The open ledge along [11-2] on the (111) surface terminated by the Ti layer of TiN in Fm-3m (monolayer-high unreconstructed step from the (243) vicinal surface, terrace width 8.9 Å, most stable edge termination in PBEsol for μ midway between the elemental limits, lowest-coordinated edge atom Ti (CN 3), N excess of 1 per step period over bulk plus terraces, for Ti with CN 5 (cutoff 2.53 Å)) was studied in PBEsol, where its displacement u_⊥ from the bulk lattice site (normal to the vicinal plane, positive outwards) equals -0.07 angstrom, its mean bond strain with respect to the bulk crystal equals -1.4 % and its centre of the occupied d band (ε_d − E_F) equals -3.31 eV.
The step along [-12-10] on the (10-10) surface of Co in P63/mmc (unreconstructed, terrace ending in a close pair of planes, one layer high, from the vicinal (20-21) surface with terraces 7.9 Å wide, second lowest-energy edge termination in PBEsol, whose least coordinated atom is Co with 6 neighbours, for the Co atom with 8 neighbours within 2.92 Å) was studied in PBEsol, where its displacement u_⊥ from the bulk lattice site (normal to the vicinal plane, positive outwards) equals -0.06 angstrom, its mean bond strain with respect to the bulk crystal equals -1.2 %, its centre of the occupied d band (ε_d − E_F) equals -2.07 eV and its magnetic moment on the atom equals 1.78 μ_B.